Simulation summary

formula & symmetry & system & method & remark & result \\
\hline
cubic Mo$_3$Si (trimolybdenum silicide) & #223 & W$_{Si}$ & LAK + defect scattering theory & not checked against measurements & specific residual resistivity (dilute limit) 18.6 μΩ cm per at.% \\
amorphous WO3 with 4.1 OH per nm² (a model of tungsten's native oxide) & - & dicarbonyl(cyclopentadienyl)(ethyl)ruthenium adsorbed, 1.46 nm² cell & rev-vdW-DF2//r2SCAN+rVV10 & not checked against measurements; one patch of a glass that a learned potential made & E$_{ads}$ of the molecule (negative = bound) -0.66 eV \\
HfO$_2$ (monoclinic, P21/c) & - & epitaxial constraint: polar phase (011), biaxial strain -1%, orientation chosen by lowest energy for this phase & r2SCAN+rVV10 & - & effective coordination number (ECN) of Hf 6.4; mean interatomic distance from Hf to its bonded neighbors 2.131 Å; effective coordination number (ECN) of O 3.3; mean interatomic distance from O to its bonded neighbors 2.134 Å \\
the reaction Ir(cod)(Cp)* + O* → Ir(Cp)* + cyclo[CH(O)CH2CH2CHCHCH2CH2CH]* on Ir(211) & - & cod: 1,5-cyclooctadiene & r2SCAN+rVV10//rev-vdW-DF2 & this method puts whole depositions too far uphill & energy of reaction with all species adsorbed separately -2.85 eV \\
Co at a (10$\bar{1}$1)[1$\bar{2}$10] STGB in hcp Ru & - & substitutional at Ru site, 2.53 solute atoms/nm² & PBEsol & the functionals differ on the solute's moment & m_Co, magnetic moment of the Co solute 0.00 μB \\
gaseous AlF3(NHMe2) & - & name: (dimethylamine)trifluoroaluminium & ωB97X-D3(BJ) & - & distance from central Al to ligand F 1.667 Å; Al–N separation 1.979 Å; ∠F–Al–F 116 deg; smallest angle subtended at aluminum by its fluorine and nitrogen neighbours 101 deg; largest angle subtended at Al by F and N 102 deg \\
aqueous oxidation of the Ge-H bond of GeH(GeH3)2-H (a cluster model of germanium) by H2O2 with HCl & - & 3 additional explicit water molecules, 1 M preassociated etchant, single-step oxidation & PBE0-D3(BJ)/SMD//B3LYP-D4 & this method missed its lab check & G(reactant complex) − G(separated reactants) at 25 °C 25.5 kJ/mol; Gibbs free energy of the transition state (Ge–O and H–O formation, Ge–H and O–O cleavage) relative to the separated reactants at 25 °C 104.0 kJ/mol; ΔG(separated reactants → product complex) at 25 °C -356.5 kJ/mol \\
amorphous SiO2 with 4.1 OH per nm² & - & reaction O-H* + Hf(MeCp)2Me(OMe) → O-Hf(MeCp)2Me* + MeOH (Hf(MeCp)2Me(OMe) = methoxo(methyl)bis(methylcyclopentadienyl)hafnium) at a full inhibitor layer of (dimethylamino)trimethylsilane (bound by SiMe3(NMe2) + H* → SiC3H9* + C2H7N; 2.8 per nm²), 1.45 nm² cell & r2SCAN+rVV10 & not checked against measurements; one patch of a glass that a learned potential made; the slab has a lower form & ΔE, separated reactants → separated products 1.62 eV \\
[Pb(H$_2$PO$_4$)(H$_2$O)$_4$]⁺ in aqueous solution & - & roughly square pyramidal, singlet, ligand bound by 1 phosphoryl O, protonated at phosphoryl O ×2; ligand, in any protonation state: phosphate & B3LYP-D4/C-PCM with no outer waters & - & O–H bond length of the H with the most positive partial charge 0.973 Å; zero-point vibrational energy 351.4 kJ/mol; co-ordination number of the lead centre 5 \\
polar Pca2₁ phase of Hf$_{0.5}$Zr$_{0.5}$O$_2$ with 3.12 cat.% Mn and compensating vacancies on 1.56% of O sites & - & 0 GPa, one Zr$_{16}$Hf$_{15}$MnO$_{63}$ quasirandom supercell, spatially uniform +P to −P switching, cross-plane oxygen motion through Pbcm & LDA & not checked against measurements & energy barrier to polarisation reversal, ΔE$_b$ 143.2 meV per formula unit; E$_{reversed}$ − E$_{initial}$ (dopants fixed in place) 0.4 meV per formula unit; half of the polarisation reversal 2P_s along the c-axis 65.8 μC/cm² \\
baddeleyite (zirconium(IV) oxide) & - & Ge$_{Zr}$, q = -1, S = 1/2, approximately C1 symmetry & r2SCAN on HSE06 geometries & this charge is never the stable one & total germanium spin population 0.48 electrons; total oxygen spin population 0.46 electrons; total zirconium spin population 0.06 electrons \\
a-InGaZnO (In:Ga:Zn = 3:1:2) & - & O atom (bonded to 2 In and 1 Zn at 1.91 to 2.06 Å), quenched sample no. 6, free of defects & r²SCAN & such values missed their lab check; a learned potential made the glass & ¹⁷O quadrupole coupling constant (C_Q) 5.19 MHz; η (EFG) 0.36 \\